Computed values

(101) surface of α-cristobalite SiO2 with a single-silanol density of 4.9 nm⁻², etch step (*CH2)2(*O)SiF + HF(g) + H2O(g) → (*CH2)2SiF2 + *OH + H2O(g) (HF breaking the Si-O back bond, with H2O as the proton's relay; CH2 in place of two of the site's O neighbours), 1.63 nm² supercell by HSE06-D3(BJ)//r2SCAN+rVV10 with a ωB97M-V cluster correction (remark: r2SCAN+rVV10 missed its lab check on barriers; a higher saddle may lie on the way; a lower path may exist; the saddle covers only a later part of the step; the saddle covers only part of the step) -> reverse barrier from the adsorbed products 1.75 eV
H-Ge(100) surface (2×1, 1 H on each dimer atom), etch step (*Ge)GeF3 + HF(g) + NH3(g) → *GeH + GeF4(g) + NH3(g) (HF breaking the last Ge-Ge back bond, with NH3 as the proton's relay; once the site has reacted with 2 HF), 1.28 nm² supercell by rev-vdW-DF2//r2SCAN+rVV10 (remark: r2SCAN+rVV10 missed its lab check on barriers; a higher saddle may lie on the way; may include the relief of strain in an etched pit; the saddle covers only part of the step) -> backward barrier from a reaction intermediate 0.49 eV